First-principles data

Calculations on H transfer from adsorbed HCHO to the surface, leaving adsorbed HCO, on Rh(111) already bearing 1.9 MeCp ligands per square nanometer (1.57 nm² cell) with RPBE//rev-vdW-DF2 yield an energy barrier for the surface reaction from the adsorbed initial state of 0.18 eV and a reverse E_a relative to isolated adsorbed products of 0.53 eV.

Calculations on the elementary step CH₃OH* → CH₃* + OH* on the Ru(0001) surface precovered by acetylacetonate (2.5 per nm²) (1.59 nm² cell, acac: acetylacetonate) with optB88-vdW//rev-vdW-DF2 (remark: the same calculation in rev-vdW-DF2 missed its lab check on clean surfaces' barriers; the barrier may be too high, as the path starts above the reactants' lowest state; the barrier may be too low, as DFT didn't follow the whole path) yield an energy barrier for the surface reaction from the adsorbed initial state of 1.53 eV, a reverse E_a relative to isolated adsorbed products of 2.42 eV and a saddle-point energy with respect to the gaseous reactant of 0.64 eV.

With optB88-vdW//rev-vdW-DF2, we obtain for the elementary step Ir(acac)(CO)₂(ads) → Ir(CO)₂(ads) + acac(ads) on NH-precovered Ir(111) (3.7 NH/nm²) (1.61 nm² cell, acac: acetylacetonate) (remark: the same calculation in rev-vdW-DF2 missed its lab check on clean surfaces' barriers; the layer has a lower arrangement that the search missed; the barrier may be far too high, as the path may not begin at the reactant's lowest pose; the layer rearranges into a higher form than its reference, and a lower one may exist; the search may have missed a lower arrangement of the layer; DFT didn't follow the whole path) an energy barrier for the surface reaction from the adsorbed initial state of 1.58 eV, a saddle-point energy with respect to the gaseous reactant of -1.09 eV and a difference in gas-referenced transition-state energy between the covered and clean surfaces (covered − clean) of 0.69 eV.

With optB88-vdW//rev-vdW-DF2, we obtain for the dissociation of HCN* into CN* and H* on the Si-terminated HfSi(210) surface (lattice parameters b < c < a) (remark: the same calculation in rev-vdW-DF2 missed its lab check) an energy barrier for the surface reaction from the adsorbed initial state of 0.81 eV and a saddle-point energy with respect to the gaseous reactant of -0.88 eV.

With rev-vdW-DF2, we obtain for the reaction Cu(P(CH3)3)(acac)* → Cu(acac)* + P(CH3)3* on Al-terminated θ-CuAl2(001) precovered with 1.6 acac per nm² (1.83 nm² cell, acac: acetylacetonate) (remark: this method missed its lab check on clean surfaces' barriers; the surface itself rearranges; an adsorbed state may be short-lived; it may split as it lands; the saddle has no imaginary mode on a rigid slab) an energy barrier for the surface reaction from the adsorbed initial state of 0.73 eV.

Calculations on the reaction Al(iPr-amd)I* → Al(iPr-amd)* + I* on Al-terminated Ni2Al3(10-11) (iPr-amd: N,N'-diisopropylacetamidinate) with r2SCAN+rVV10//rev-vdW-DF2 (remark: the same calculation in rev-vdW-DF2 missed its lab check) yield an energy barrier for the surface reaction from the adsorbed initial state of 0.59 eV.

With r2SCAN+rVV10//rev-vdW-DF2, we obtain for the dissociation of adsorbed N₂H₄ into 2 adsorbed NH₂ on Mo(321) with 3.6 preadsorbed N(CH₃)₂ per nm² (1.11 nm² cell) (remark: the same calculation in rev-vdW-DF2 missed its lab check on clean surfaces' barriers) an energy barrier for the surface reaction from the adsorbed initial state of 0.50 eV, a reverse E_a relative to isolated adsorbed products of 4.02 eV and a difference in gas-referenced transition-state energy between the covered and clean surfaces (covered − clean) of 1.03 eV.

Calculations on N(CH₃)₂ loss from AlH₂(N(CH₃)₂)* to give AlH₂* + N(CH₃)₂* on NiAl(100) (Al-terminated) with RPBE//rev-vdW-DF2 yield an energy barrier for the surface reaction from the adsorbed initial state of 0.85 eV and a saddle-point energy with respect to the gaseous reactant of -1.20 eV.

With rev-vdW-DF2, we obtain for the dissociation of adsorbed SiClI into adsorbed SiI and Cl on the Co/Si-terminated CoSi₂(110) surface (remark: this method missed its lab check; the barrier may be too low, as DFT didn't follow the whole path) an energy barrier for the surface reaction from the adsorbed initial state of 0.40 eV.

With RPBE//rev-vdW-DF2, we obtain for CH₂CH(CH₂)O* → CH₂CHCH₂* + O* on Pt(111) an energy barrier for the surface reaction from the adsorbed initial state of 1.31 eV.

With rev-vdW-DF2, we obtain for the reaction SiH3CH3* → CH3* + SiH3* on Ni/Si-terminated NiSi(111) precovered with 5.2 CH3 per nm² (1.16 nm² cell) (remark: this method missed its lab check on clean surfaces' barriers; the barrier may be too high, as the path starts above the reactants' lowest state; the layer rearranges into a higher form than its reference, and a lower one may exist) an energy barrier for the surface reaction from the adsorbed initial state of 1.67 eV, a reverse E_a relative to isolated adsorbed products of 1.30 eV and a saddle-point energy with respect to the gaseous reactant of 1.40 eV.

Calculations on the reaction SiH4* → SiH3* + H* on Si-terminated Mo3Si(110) precovered with 6.7 I per nm² (1.35 nm² cell) with r2SCAN+rVV10//rev-vdW-DF2 (remark: the same calculation in rev-vdW-DF2 missed its lab check on clean surfaces' barriers; an adsorbed state may be short-lived; the layer rearranges into a higher form than its reference, and a lower one may exist) yield an energy barrier for the surface reaction from the adsorbed initial state of 0.86 eV.

With rev-vdW-DF2, we obtain for CHCNH* → CHCN* + H* on Al/Cu-terminated η2-CuAl(001) (axes b < c < a) (remark: this method missed its lab check) an energy barrier for the surface reaction from the adsorbed initial state of 0.78 eV.

Calculations on the reaction Al(CH3)2Cl* → Al(CH3)2* + Cl* on Al-terminated RuAl(100) precovered with 1.9 chd per nm² (1.61 nm² cell, chd: 1,3-cyclohexadiene) with optB88-vdW//rev-vdW-DF2 (remark: the same calculation in rev-vdW-DF2 missed its lab check on clean surfaces' barriers) yield an energy barrier for the surface reaction from the adsorbed initial state of 0.53 eV and a saddle-point energy with respect to the gaseous reactant of -1.34 eV.